Calculated properties

a free-standing (01-12) film of 8 cation layers cut from α (corundum, R-3c) Al2O3, indexed on a 4.8 × 4.8 × 13.0 Å cell, 2×2 cell, bare, doped with 1 La for Al per 97 Å² cell, dopants in the middle layers by PBEsol on r²SCAN+rVV10 geometries (remark: not checked against measurements) => solution energy (taking up hexagonal La2O3 and giving off corundum) 3.851 eV per La, magnitude of the change on doping in the vacuum-level step 0.28 eV
free-standing HfO2 slab (parent phase: polar orthorhombic Pca21, orientation: (010), cation layers: 6), polar axis c, 2×1 cell, bare, doped with 1 La for Hf and 1 interstitial H per 53 Å² cell, dopants in the middle layers by PBEsol on r²SCAN+rVV10 geometries (remark: not checked against measurements) => solution energy (taking up hexagonal La2O3 and H2O and giving off monoclinic HfO2) -0.382 eV per La